According to r²SCAN, Pd₄Rb₃F₁₂ [P4/mmm] has a largest local moment of 1.19 μB, a magnetic polarization J of 0.00 T and an energy change from FM to the most stable non-FM ordering of -223 meV per magnetic atom.
At the HSE06 level, LiTi2V2O6 [C2/m] shows a largest local moment of 2.08 μB, a magnetic polarization J of 0.00 T and an energy change from FM to the most stable non-FM ordering of -169 meV per magnetic atom.
At the r²SCAN level, VLi₂Cl₄ [Imma] shows a largest local moment of 2.46 μB, a magnetic polarization J of 0.00 T and an energy change from FM to the most stable non-FM ordering of -16 meV per magnetic atom.
At the r2SCAN+rVV10 level, Ag2ReI2Cl4 [P21/c] shows a largest local moment of 1.54 μB, a magnetic polarization J of 0.00 T, a Fermi-level spin polarization magnitude of 0.0 % and an energy change from FM to the most stable non-FM ordering of -38 meV per magnetic atom.
At the r²SCAN level, PdHgCu₂O₄ [C2] shows a largest local moment of 0.55 μB, a magnetic polarization J of 0.00 T and an energy change from FM to the most stable non-FM ordering of -80.8 meV per magnetic atom.
At the r²SCAN level, PtFeGe₂ [Pmn2₁] shows a largest local moment of 2.48 μB, a magnetic polarization J of 0.00 T, a Fermi-level spin polarization magnitude of 0.0 % and an energy change from FM to the most stable non-FM ordering of -51.4 meV per magnetic atom.
At the r²SCAN level, InCe₃N [Pm3̄m] (remark: the magnetic order is undecided) shows a largest local moment of 0.83 μB, a magnetic polarization J of 0.00 T, a Fermi-level spin polarization magnitude of 0.0 % and an energy change from FM to the most stable non-FM ordering of 0.0 meV per magnetic atom.
According to GGA-PBE, Fe₂BaO₃S [P3̄1m] has a largest local moment of 3.03 μB and a magnetic polarization J of 0.00 T.